Computed values

| Crystal | System | Theory | Remark | Result |
|---|---|---|---|---|
| isolated system of one neutral gallium atom and one neutral xenon atom | lowest electronic state found, relative to the separate atoms | scalar-relativistic Hartree-Fock | not checked against measurements | interaction energy at a separation of 0.7 Å 809.4 eV; interaction energy at a separation of 0.8 Å 494.9 eV; interaction energy at a separation of 0.9 Å 305.1 eV; interaction energy at a separation of 1 Å 193.3 eV; interaction energy at a separation of 1.1 Å 127.1 eV; interaction energy at a separation of 1.2 Å 86.39 eV |
| Ru(0001) slab carrying a complete H adlayer in the fcc hollows | reaction MoCl5 → MoCl4* + Cl*, 1.01 nm² cell, gas at 10 Pa | transition-state theory on rev-vdW-DF2//r²SCAN+rVV10 | this method missed its lab check on sticking probabilities; another reaction may be faster; crowded by its periodic images; the adsorbed molecule is an ion | Arrhenius parameter Ea for the rate constant from the adsorbed state at 250 °C 0.41 eV; log10(k/s⁻¹) from the adsorbed state at 250 °C 7.8; log10 of the forward rate per site in s⁻¹ at 250 °C, ignoring the reverse reaction 0.1 |
| reaction of HF with the Si native oxide cluster model Si(OSiH3)3-H in water, breaking the Si–H bond | 3 further explicit waters, etchant at 1 mol/L, associative path | ωB97M-V/SMD//B3LYP-D4 | this method missed its lab check | free energy of activation ΔG_act (25 °C, max. rise from reactants or any prior minimum) 83.3 kJ mol⁻¹; decadic logarithm of the Eyring–Polanyi rate per bond in s⁻¹ at 25 °C with etchant at 1 mol dm⁻³ -1.8; log_10 of the per-bond second-order Eyring rate constant (M⁻¹ s⁻¹) at 25 °C in the dilute limit -1.8 |
| ceria (cerium(IV) oxide) | As_O | r²SCAN with HSE06 band edges | r2SCAN misplaces the host's 4f levels; a lower state may be missing; the host's gap may be too narrow; this method missed its lab check | transition level (+/3+) above Ev 2.58 eV; transition level (+/3+) below Ec 1.05 eV |
| gaseous RhI2 | name: rhodium diiodide | ωB97X-D3(BJ) | a ground state's spin is unsure | mode 1 harmonic frequency (4 modes sorted low to high) 29 cm^-1; mode 2 harmonic frequency (4 modes sorted low to high) 30 cm^-1; mode 3 harmonic frequency (4 modes sorted low to high) 164 cm^-1; mode 4 harmonic frequency (4 modes sorted low to high) 292 cm^-1 |
| complex formed between MoO2I2 and CH3 prior to the gas-phase abstraction yielding MoO2I and CH3I | doublet | ωB97X-D3(BJ) | - | S − S(separated reactants) at 298 K and 1 bar -121.0 J/(mol K); d(Mo–C) of the additional bond between the reactants 2.09 Å; MBO(Mo–C) for the additional bond between reactants 1 and 2 1.08; overall charge on the first reactant's atoms by Hirshfeld (stockholder) partitioning 0.08 e; Nα − Nβ on the first reactant fragment 1.00 |
| gaseous LaCl(SMe) | name: chloro(methanethiolato)lanthanum | ωB97M-V//ωB97X-D3(BJ) | not checked against measurements | adiabatic electron affinity (AEA) 1.11 eV |
| gaseous MnMe(CO)3⁺ | sextet, cation of: tricarbonyl(methyl)manganese | r²SCAN-D4//ωB97X-D3(BJ) | a ground state's spin is unsure | E_elec(S = 3/2) − E_elec(S = 5/2) -0.16 eV |
| the aqueous cleavage of the Si-O bond of SiF2-O in the ring SiF2O(SiH2O)2 (a cluster model of strained SiO2) by water | 3 further explicit waters, in pure water, associative path | PBE0-D3(BJ)/SMD//B3LYP-D4 | this method missed its lab check | reactant-complex free energy at 25 °C, referenced to the free reactants 19.9 kJ mol⁻¹; first transition-state free energy referenced to the reactants at infinite separation (silicon–oxygen bond formation, 25 °C) 40.0 kJ mol⁻¹; free energy of intermediate 1 (adduct) at 25 °C with respect to the separated reactants 32.7 kJ mol⁻¹; free energy of the hydrogen-transfer transition state TS2 with respect to the isolated reactants at 25 °C 29.3 kJ mol⁻¹; Gibbs free energy of the second intermediate (adduct) relative to the separated reactants at 25 °C 27.4 kJ mol⁻¹; G_rel of the 3rd TS (Si–O bond scission with H transfer, T = 25 °C, zero at isolated reactants) 32.5 kJ mol⁻¹ |
| gas-phase dissociative electron attachment e⁻ + GeCl3(OMe) → GeCl2(OMe) + Cl⁻ | - | PBE0-D3(BJ)//ωB97X-D3(BJ) | not checked against measurements | 0 K thermochemical threshold energy 0.29 eV |
| Y-substituted Al0.83Sc0.17N in the rocksalt structure (Y cation-site fraction 4.17%) | stress-free, one quasi-random Al38Sc8Y2N48 cell | LDA | the same calculation in r2SCAN+rVV10 missed its lab check | ΔE vs. wurtzite (B4) 138.3 meV per formula unit |
| clean Ir(111) surface after uptake of 7.9 I atoms/nm² | reaction 1/2 I2(g) → I(surface), 0.76 nm² cell | rev-vdW-DF2//r²SCAN+rVV10 | r2SCAN+rVV10 missed its lab check | mean differential reaction energy over the range from zero to this coverage -1.29 eV; average reaction energy from 5.2 per nm² to this coverage -0.21 eV |
| Ruddlesden-Popper Sr4Ti3O10 with 1 Sn for Ti in 2 formula units | stress-free, space group C2/m | r²SCAN+rVV10 | not checked against measurements | maximum O displacement from the ideal position 0.35 Å |
| gas-phase reaction SiCl3(NHMe) → SiCl3 + NHMe | - | CCSD(T)//PBE0-D3(BJ) | not checked against measurements | reaction enthalpy for bond cleavage at 298 K 435.9 kJ mol⁻¹ |
| O3 adsorbed on the hydroxylated monoclinic ZrO2 (-111) surface (4.5 bridging OH/nm²) | coverage 0.75 per nm², intact | r²SCAN+rVV10 | not checked against measurements | adsorption energy (negative if bound) -0.97 eV |
| Pt_2/h-BN monolayer | lowest heaped or upright form | r²SCAN+rVV10 | - | shortest Pt-Pt bond length in the cluster 2.32 Å; min. distance to a surface nitrogen atom 2.17 Å; Σq_Bader over the cluster atoms -0.10 e; total Hirshfeld spin moment of the cluster 1.9 μB; adhesion energy of the cluster to the support, without cluster relaxation energy (positive = attractive) 1.32 eV |